Crystal & Case & Functional & Remark & Result \\
\hline
Mg interstitial in a-TiSi & starting positions at the largest voids, after relaxation, mean over sites & RPBE on r2SCAN geometries & the same calculation in r2SCAN missed its lab check; a learned potential made the glass; single hops understate the barrier to diffusion & min E$_m$ (single hop) 1.10 eV; transition-state solution energy for the easiest hop, relative to bulk magnesium 2.16 eV \\
Si interstitial in a-Ta$_{50}$C$_{25}$N$_{25}$ & starting positions at the largest voids, after relaxation, mean over sites & PBEsol on r2SCAN geometries & the same calculation in r2SCAN missed its lab check; a learned potential made the glass; other atoms move most in some hops; some hops don't start from their lowest state; the glass settled further at some sites; single hops understate the barrier to diffusion & min E$_m$ (single hop) 1.77 eV; transition-state solution energy for the easiest hop, relative to bulk silicon 2.01 eV \\
Li interstitial in a-TaN & starting positions at the largest voids, after relaxation, mean over sites & r2SCAN meta-GGA & this method missed its lab check; a learned potential made the glass; the glass settled further at some sites; single hops understate the barrier to diffusion & min E$_m$ (single hop) 1.53 eV; transition-state solution energy for the easiest hop, relative to bulk lithium 0.82 eV \\
Ta interstitial in a-Cu$_{50}$Ta$_{50}$ & starting positions at the largest voids, after relaxation, mean over sites & r2SCAN meta-GGA & this method missed its lab check; a learned potential made the glass; other atoms move most in some hops; single hops understate the barrier to diffusion & min E$_m$ (single hop) 1.38 eV \\
Ta interstitial in a-Ta$_{75}$Si$_{25}$ & starting positions at the largest voids, after relaxation, mean over sites & PBEsol on r2SCAN geometries & the same calculation in r2SCAN missed its lab check; a learned potential made the glass; some hops don't start from their lowest state; other atoms move most in some hops; single hops understate the barrier to diffusion & min E$_m$ (single hop) 1.72 eV; transition-state solution energy for the easiest hop, relative to bulk tantalum 3.19 eV \\
Ta interstitial in a-Ta$_{36}$Si$_{14}$N$_{50}$ & starting positions at the largest voids, after relaxation, mean over sites & PBEsol on r2SCAN geometries & the same calculation in r2SCAN missed its lab check; a learned potential made the glass; the glass settled further at some sites; other atoms move most in some hops; single hops understate the barrier to diffusion & min E$_m$ (single hop) 2.10 eV; transition-state solution energy for the easiest hop, relative to bulk tantalum 1.23 eV \\
Bi interstitial in a-W$_2$N & starting positions at the largest voids, after relaxation, mean over sites & r2SCAN meta-GGA & this method missed its lab check; a learned potential made the glass; some hops end in hardly any well; some hops don't start from their lowest state; single hops understate the barrier to diffusion & min E$_m$ (single hop) 3.24 eV; transition-state solution energy for the easiest hop, relative to bulk bismuth 5.31 eV \\
Zn interstitial in a-Ta$_{36}$Si$_{14}$N$_{50}$ & starting positions at the largest voids, after relaxation, mean over sites & RPBE on r2SCAN geometries & the same calculation in r2SCAN missed its lab check; a learned potential made the glass; other atoms move most in some hops; the glass settled further at some sites; a lower path may be missing; single hops understate the barrier to diffusion & min E$_m$ (single hop) 1.27 eV; transition-state solution energy for the easiest hop, relative to bulk zinc 2.25 eV \\
an extra Si atom in amorphous W36Si14N50 & relaxed from the largest voids, mean over sites & RPBE on r2SCAN geometries & the same calculation in r2SCAN missed its lab check; a learned potential made the glass; a lower path may be missing; other atoms move most in some hops; some hops don't start from their lowest state; single hops understate the barrier to diffusion & min E$_m$ (single hop) 1.06 eV; transition-state solution energy for the easiest hop, relative to bulk silicon 1.36 eV \\
Ru interstitial in a-Ru$_{50}$Ta$_{50}$ & starting positions at the largest voids, after relaxation, mean over sites & PBEsol on r2SCAN geometries & the same calculation in r2SCAN missed its lab check; a learned potential made the glass; single hops understate the barrier to diffusion & min E$_m$ (single hop) 1.12 eV \\
Zr interstitial in a-Ta$_4$N$_5$ & starting positions at the largest voids, after relaxation, mean over sites & PBEsol on r2SCAN geometries & the same calculation in r2SCAN missed its lab check; a learned potential made the glass; other atoms move most in some hops; the glass settled further at some sites; some hops end in hardly any well; single hops understate the barrier to diffusion & min E$_m$ (single hop) 1.96 eV; transition-state solution energy for the easiest hop, relative to bulk zirconium 0.20 eV \\
Ti interstitial in a-W$_2$C & starting positions at the largest voids, after relaxation, mean over sites & PBEsol on r2SCAN geometries & the same calculation in r2SCAN missed its lab check; a learned potential made the glass; the glass settled further at some sites; other atoms move most in some hops; some hops end in hardly any well; single hops understate the barrier to diffusion & min E$_m$ (single hop) 3.23 eV; transition-state solution energy for the easiest hop, relative to bulk titanium 2.25 eV \\
W interstitial in a-TiSi & starting positions at the largest voids, after relaxation, mean over sites & r2SCAN meta-GGA & this method missed its lab check; a learned potential made the glass; single hops understate the barrier to diffusion & min E$_m$ (single hop) 1.71 eV; transition-state solution energy for the easiest hop, relative to bulk tungsten 2.11 eV \\
Li interstitial in a-Ta$_2$N & starting positions at the largest voids, after relaxation, mean over sites & RPBE on r2SCAN geometries & the same calculation in r2SCAN missed its lab check; a learned potential made the glass; the glass settled further at some sites; other atoms move most in some hops; single hops understate the barrier to diffusion & min E$_m$ (single hop) 1.28 eV; transition-state solution energy for the easiest hop, relative to bulk lithium 1.12 eV \\